Formula; Case; Method; Remark; Mean bond distance of the stretching bonds [Å]; Longitudinal interatomic force constant (Cartesian IFC) of the bond [eV/Å²]; Hydrogen-bond length from H to H [Å]
a-SiO₂ (4.1 OH/nm²); band of the O-H stretch of weakly hydrogen-bonded OH bonded to Si (one mode per cell) at the reacting site after the step O-H* + SiH3(NiPr2) → O-SiH3* + HNiPr2, cell area 1.5 nm²; r2SCAN+rVV10; "one small patch, and a learned potential made the glass; the product may have lower forms"; 0.963; 48.4; 1.93